| Compound | Space group | Case | Method | Result | experiment |
|---|---|---|---|---|---|
| MgPtIn | #216 | - | r²SCAN | lattice constant a 6.317 Å; density 8.804 g/cm³; mean distance to the nearest neighbour 2.736 Å | - |
| Sr2PtH4 | #139 | -2% isotropic strain within the (001) plane | HSE | lattice constant a 3.760 Å; lattice constant c 14.20 Å; density 6.193 g/cm³; mean distance to the nearest neighbour 2.082 Å; shortest distance from Sr to its first shell of neighbours 2.405 Å; longest distance from Sr to its first shell of neighbours 2.688 Å | - |
| ordered Cd0.5Zn0.5O | #26 | - | r²SCAN | lattice constant a 3.382 Å; lattice constant b 5.991 Å; lattice constant c 5.473 Å; density 6.282 g/cm³; mean distance to the nearest neighbour 2.022 Å | - |
| B2PSb | R3m | +1% uniaxial strain along [0001] | r²SCAN | lattice constant a 3.472 Å; lattice constant c 34.44 Å; density 4.832 g/cm³; mean distance to the nearest neighbour 2.059 Å; shortest distance from Sb to its first shell of neighbours 2.180 Å; longest distance from Sb to its first shell of neighbours 2.321 Å | - |
| KCaI2Br | #1 | +3% isotropic strain within the (001) plane | r²SCAN | lattice constant a 8.118 Å; lattice constant b 8.242 Å; lattice constant c 8.714 Å; density 3.160 g/cm³; mean distance to the nearest neighbour 3.102 Å; shortest distance from Ca to its first shell of neighbours 2.946 Å | - |
| rock-salt barium monoxide | - | - | r²SCAN | lattice constant a 5.542 Å; density 5.982 g/cm³; mean distance to the nearest neighbour 2.771 Å; shortest distance from O to its first shell of neighbours 2.771 Å; longest distance from O to its first shell of neighbours 2.771 Å | a = 5.524 Å, density 5.992 g/cm³ (cubic, single crystal, 298 K) |
| Li2SrSe2 | #164 | - | r²SCAN | lattice constant a 4.328 Å; lattice constant c 7.154 Å; density 3.712 g/cm³; mean distance to the nearest neighbour 2.677 Å | - |
| Ca2La2Ru | #123 | - | r²SCAN | lattice constant a 5.452 Å; lattice constant c 6.002 Å; density 4.272 g/cm³; mean distance to the nearest neighbour 3.007 Å; mean distance from Ru to its 6 nearest neighbours 2.818 Å | - |
| CdZnSeTe | #24 | at a pressure of 8 GPa | HSE | lattice constant a 5.927 Å; lattice constant b 5.943 Å; lattice constant c 11.58 Å; density 6.259 g/cm³; mean distance to the nearest neighbour 2.477 Å | - |
| CaAlGa3O7 | #1 | +1% strain applied along the [010] axis | HSE | lattice constant a 5.572 Å; lattice constant b 8.022 Å; lattice constant c 7.930 Å; density 4.028 g/cm³; mean distance to the nearest neighbour 1.836 Å; shortest distance from O to its first shell of neighbours 1.729 Å | - |
| MgZn2S3 | #160 | - | r²SCAN | lattice constant a 3.869 Å; lattice constant c 28.53 Å; density 3.385 g/cm³; mean distance to the nearest neighbour 2.351 Å | - |
| Hf3ZrN | Pm-3m | - | r²SCAN | lattice constant a 4.511 Å; density 11.59 g/cm³; mean distance to the nearest neighbour 2.442 Å | - |